DFT results

LDA run on In2Ga3N5 (R3m) finished: V/N = 12.8 A^3/atom
MACE-MPA-0 (machine-learned potential) run on ordered Mg0.5Hg0.5Al2O4 (F-43m, cubic) finished: K_0 = 170 GPa
PBEsol run on Pb2ZrSnO6 (Amm2), -1% biaxial strain in the (100) plane finished: electron effective mass = 0.45 mₑ
r2SCAN run on BaSrTi2O6 (P4/mmm) (remark: doubtful: it includes the strain energy of another functional's geometry) finished: E_form = -3.45 eV per atom